Computed values

r²SCAN+rVV10 predicts that a vacuum-separated HfO$_2$ (100) slab containing 2 cation layers and constructed from the monoclinic structure (space group P21/c) (uncovered surfaces) (remark: not checked against measurements; the k-mesh can miss a band edge) has an electron affinity (from the bulk band edge, mean of both faces) of 3.14 eV. optB88-vdW//r²SCAN+rVV10 predicts that the reaction [C2H3O2]* + HfCp2Cl2 → Cl* + [C2H3O2]Hf(C5H5)2Cl* (HfCp2Cl2 = dichlorobis(cyclopentadienyl)hafnium) at a full inhibitor layer of acetic acid (bound by AcOH → C2H3O2* + ½ H2; 6.7 per nm²), less one molecule per cell, on bare Cu(111) surface (slab cell with a surface area of 1.48 nm²) (remark: not checked against measurements) has a transition-state energy (relative to the separated reactants) of 0.40 eV, an activation barrier (from the adsorbed state) of 1.18 eV and a reaction energy (from the separated reactants to the adsorbed products) of -1.15 eV. HSE06 on r²SCAN geometries predicts that an O atom (bonded to 1 Ga and 2 Zn at 1.83 to 1.96 Å) in a-InGaZnO (In:Ga:Zn = 1:3:6) (defect-free, melt-quenched sample 1) (remark: such values missed their lab check; a learned potential made the glass) has a quadrupole coupling C_Q of ¹⁷O of 5.79 MHz. transition-state theory on HSE06-D3(BJ)//r²SCAN+rVV10 predicts that the reaction [C4H4N]* + MoO2Cl2 → Cl* + [C4H4N]MoO2Cl at a full inhibitor layer of pyrrole (bound by pyrrole + OH* → C4H4N* + H2O; 2.7 per nm²), less one molecule per cell, on amorphous Al2O3 with 7.2 OH per nm² (1.11 nm² cell, gas at 10 Pa) (remark: not checked against measurements; from a constrained structure, not a true saddle; one patch of a glass that a learned potential made; the slab has a lower form; with estimated vibrations) has a log10 of the net rate per site in s⁻¹, ignoring competing reactions (250 °C) of -2.6, a log10 of the net rate per site in s⁻¹, ignoring competing reactions (400 °C) of -2.1 and a log10 of the net rate per site in s⁻¹, ignoring competing reactions (550 °C) of -1.7. r²SCAN with spin–orbit coupling + Boltzmann transport with a constant mean free path predicts that BeIr$_5$Mg$_2$B$_2$ (space group P4/mbm, tetragonal) (r2SCAN-relaxed structure) (remark: the same calculation in r2SCAN missed its lab check; may not be converged; so anisotropic that a polycrystal's value can lie far from the mean) has an ordinary weak-field Hall coefficient at 295 K (negative if electron-like) (field along a) of 2.64 ×10⁻¹⁰ m³/C, an ordinary weak-field Hall coefficient at 295 K (negative if electron-like) (field along c) of 2.93 ×10⁻¹⁰ m³/C and an ordinary weak-field Hall coefficient at 295 K (negative if electron-like) (averaged over directions) of 2.73 ×10⁻¹⁰ m³/C. ωB97M-V//PBE0-D3(BJ) predicts that the gas-phase reaction Co(iPr-amd)2 → Co(iPr-amd)(CH3) + CH3CH(CH3)NC(CH3)NCHCH3 (iPr-amd: N,N'-diisopropylacetamidinate) (remark: this method missed its lab check on main-group barriers; the saddle lies below the separated products) has an activation enthalpy at 298 K (one step) of 213.2 kJ/mol. PW6B95-D3(BJ)//ωB97X-D3(BJ) gives the gas-phase ligand exchange Ga(CH3)3 + Zn(C2H5)2 → Ga(C2H5)(CH3)2 + Zn(C2H5)(CH3) (remark: not checked against measurements) a reaction enthalpy at 298 K of -5.8 kJ/mol. r²SCAN with spin–orbit coupling predicts that tetragonal WSi$_2$ (space group I4/mmm, tetragonal) (r2SCAN-relaxed structure) has a mean Fermi velocity of 7.62 ×10⁵ m/s.